{"formula": "Ba₂AlNbO₆", "sg": "Fm3̄m, no. 225", "xc": "PBE+D3(BJ)", "shear modulus (Hill average) [GPa]": 100.5, "Young's modulus (Hill average) [GPa]": 250.9, "Poisson's ratio (Hill average)": 0.248, "longitudinal speed of sound in a polycrystal [km/s]": 6.832, "transverse speed of sound in a polycrystal [km/s]": 3.956}
{"formula": "In₄Ga₄SSe₇", "sg": "P3m1, no. 156", "case": "+1.5% (0001) biaxial strain, out-of-plane dimension fixed", "xc": "PBE+D3(BJ)", "remark": "doubtful: the gap is so narrow that the bands may be inverted", "hole mass (harmonic mean over directions) [m_e]": 0.154}
{"formula": "TiWO₅", "sg": "I4mm, no. 107", "case": "under 3 GPa pressure", "xc": "DFT-r2SCAN", "computed smallest direct gap [eV]": 1.143}
{"formula": "RbAg₄In₆", "sg": "P6̄m2, no. 187", "case": "under 8 GPa pressure", "xc": "SCAN", "density of states within about 0.4 eV of the Fermi level [states/eV per atom]": 0.281}
{"formula": "CdMnTe2", "sg": "Cm", "xc": "DFT-HSE06", "largest spin moment on one atom [μB]": 4.423}
{"formula": "BaAg2SnS4", "sg": "I222", "case": "+2.25% shear strain between [100] and [010]", "xc": "DFT-PBE", "mean distance to the nearest neighbour [Å]": 2.550, "shortest distance from S to its first shell of neighbours [Å]": 2.428, "longest distance from S to its first shell of neighbours [Å]": 2.463}
{"formula": "SnPtS₄", "sg": "P2/m, no. 10", "xc": "DFT-HSE06", "computed band gap [eV]": 1.35}
{"formula": "Y₃V₃Tl₂C₂", "sg": "P4̄m2, no. 115", "xc": "PET-OMat-S (machine-learned potential)", "bulk modulus [GPa]": 84}
{"formula": "InTe", "sg": "Pnnm, no. 58", "xc": "PET-MAD-S 1.6 (machine-learned potential)", "remark": "doubtful: it relaxed to a cell whose proportions differ from the given one's by over 8%", "lowest optical phonon at the zone centre (negative if imaginary) [cm⁻¹]": 35.70}
{"formula": "ordered Cd₀.₅Hg₀.₅S", "sg": "P4̄m2, no. 115", "xc": "PBE+D3", "computed smallest direct gap [eV]": 0.404}
{"formula": "Cd₂Sn₂Se₃S", "sg": "I4/mmm, no. 139", "case": "under 1 GPa pressure", "xc": "HSEsol", "computed band gap [eV]": 0.00}
{"formula": "NiCo₂Sn₂", "sg": "P3m1, no. 156", "xc": "DFT (LDA)", "density [g/cm³]": 9.449, "mean distance to the nearest neighbour [Å]": 2.435, "lattice constant a [Å]": 4.097, "lattice constant c [Å]": 5.004, "mean distance from the Sn site to its first shell of neighbours [Å]": 2.602}